DFT results

We ran r2SCAN on TiTaAl<sub>2</sub> (I4/mmm) and found that its shear modulus is 82 GPa and its Young's modulus is 207 GPa.